First-principles data

When C-doped InAs (F-43m, 6.25% of As sites substituted, 1.1×10²¹ cm⁻³) (non-SOC calculation, ordered array of charge-neutral dopants, undoped r2SCAN+rVV10 cell parameters) is calculated with HSE06 on r2SCAN geometries (remark: this method missed its lab check), the calculated energy gap change of the dopant-free host with an equal number of holes in a homogeneous neutralizing background is -0.011 eV, the absorption-edge blueshift for the pristine host with as many holes and a uniform compensating background is 0.585 eV, the optical effective mass of the undoped host with the same number of holes in a jellium background is 0.478 m_e and the bare plasma energy of the undoped host with the same number of holes in jellium is 1.79 eV.

We ran DD-PBE0 on H at an interstitial site in amorphous In-Ga-Zn oxide (In:Ga:Zn = 2:1:2 at. ratio) (averaged across sites) (remark: a learned potential made the glass; not checked against measurements) and found that its lowest barrier for a single proton hop to another O in the +1 charge state is 0.80 eV.

We ran transition-state theory on HSE06-D3(BJ)//r2SCAN+rVV10 on the reaction NH3(g) + H* → NH2* + H2(g) (exchange with a surface group; the two bonds swap partners) at a surface Si atom on H-covered (0001) surface of 4H-SiC (A = 0.98 nm² per surface cell) (remark: not checked against measurements) and found that its log rate (base 10, s⁻¹ per free site) with the gas at 1 Torr as the initial state, at 1100 °C is -2.4, its log rate (base 10, s⁻¹ per free site) with the gas at 1 Torr as the initial state, at 1350 °C is -1.6 and its log rate (base 10, s⁻¹ per free site) with the gas at 1 Torr as the initial state, at 1600 °C is -1.0.

We ran r2SCAN+rVV10 on iPrOH adsorbed on amorphous SiO2 with 4.1 OH per nm² (coverage 0.69 per nm², intact) (remark: this method missed its lab check; one small patch, and a learned potential made the glass; the surface is metastable, as it has a lower form) and found that its ΔE_ads (negative means binding) is -1.09 eV.

We ran r2SCAN meta-GGA on a Zn atom (bonded to 4 O; 3.86 Å from the defect) at an O vacancy holding two H (charge +2; as one H on metal and a hydroxyl; the missing O was bonded to 4 In; nearest metals In at 2.3 Å, In at 2.3 Å, In at 2.3 Å, In at 2.6 Å and Ga at 3.6 Å) in amorphous InGaZnO4 of low density (5.53 g/cm³) (remark: not checked against measurements; a learned potential made the glass; without the cell's charged background, about 0.2 eV higher per unit of positive charge; with the core hole its sign may differ) and found that its initial-state zinc 1s core-electron binding energy minus its mean value in the film without defects is -0.05 eV and its Zn 1s binding energy shift in the initial-state approximation, relative to the same atom without the defect is 0.03 eV.

When an In atom (bonded to 5 O at 2.05 to 2.25 Å) (the lower in coupling of 2 such) in non-crystalline In–Ga–Zn oxide with [In]:[Ga]:[Zn] = 4:2:3 (defect-free, melt-quenched sample 6) is calculated with r2SCAN meta-GGA (remark: such values missed their lab check, which had only other elements; a learned potential made the glass), the ¹¹⁵In C_Q is 139 MHz and the electric field gradient asymmetry parameter is 0.40.

We ran ωB97M-V//ωB97X-D3(BJ) on the gas-phase dissociative ionization e⁻ + CH2CHO → HCO⁺ + CH2 + 2 e⁻ (parent molecule: vinoxy radical) (remark: not checked against measurements) and found that its thermodynamic energy threshold E_thr at 0 K is 12.47 eV.

When a Nb-for-Ga substitution (NbGa) in monoclinic gallium oxide (charge state +2, at the Ga site coordinated by 6 O at 1.94–2.07 Å) is calculated with r2SCAN meta-GGA (remark: such values missed their lab check, which had only other elements), the initial-state ΔBE(Ga 2p) vs. defect-free crystal (single atom at r = 3.1 Å from defect center) is 0.99 eV, the average initial-state Ga 2p core-level shift (CLS, binding-energy scale) from pristine bulk for 2 atoms in the shell 3.2 Å from the defect center, lower in value of the shell's 2 environments is 0.81 eV, the initial-state chemical shift of the gallium 2p binding energy, referenced to the perfect lattice, for the atom with the higher value of 2 distinct kinds lying 3.2 Å from the centre of the defect is 0.99 eV, the Ga 2p EB(defective) − EB(pristine), initial state only, single atom, 3rd highest value of 3 kinds of site at 3.4 Å from the defect centre is 0.70 eV, the initial-state Ga 2p core-level binding energy shift relative to the pristine crystal for an atom 3.4 Å from the defect center (2nd highest value among 3 inequivalent site types at that distance) is 0.88 eV and the Ga 2p EB(defective) − EB(pristine), initial state only, 2-atom average for the highest-valued of 3 kinds of site at 3.4 Å from the defect centre is 0.97 eV.